Simulation summary

Q: What does r²SCAN+rVV10 give for K6H2ICl3 (C2/m, #12)?
A: The hole mass along the b-axis is 3.8 mₑ and the effective mass of holes at an angle of 22° to [101] is 36 mₑ.

Q: What does r²SCAN+rVV10 give for Cs3CaGe2Br9 (P-3m1, #164)?
A: The hole effective mass in the ab plane is 0.69 mₑ and the effective mass of holes in the c direction is 0.46 mₑ.

Task: estimate the r²SCAN result for γ-barium aluminum pentafluoride.
Answer: m_h at 6° to [100] 6.8 mₑ and hole mass along the b-axis 21 mₑ

Q: What does r²SCAN+rVV10 give for FrNpS2 (P6_3/mmc, #194)?
A: The hole effective mass in the ab plane is 0.59 mₑ and the effective mass of holes in the c direction is 30 mₑ.

Q: What does r²SCAN give for Mg2CdS3 (Fdd2, #43)?
A: The hole mass along the a-axis is 1.0 mₑ, the effective mass of holes in the c direction is 1.6 mₑ and the hole mass along the b-axis is 3.3 mₑ.

Q: What does r²SCAN give for K2ZrH6 (Ama2, #40)?
A: The hole mass along the a-axis is 1.2 mₑ, the hole mass along the b-axis is 1.6 mₑ and the effective mass of holes in the c direction is 5.8 mₑ.

Q: What does r²SCAN+U+rVV10 give for CsDyMnBr6 (P312)?
A: The hole effective mass in the ab plane is 6.3 mₑ and the effective mass of holes in the c direction is 12 mₑ.

Task: estimate the r²SCAN+rVV10 result for decane (P-1, #2).
Answer: effective mass of holes at an angle of 14° to [111] 2.3 mₑ, effective mass of holes at an angle of 34° to [11−1] 5.4 mₑ and effective mass of holes at an angle of 14° to [1−10] 10 mₑ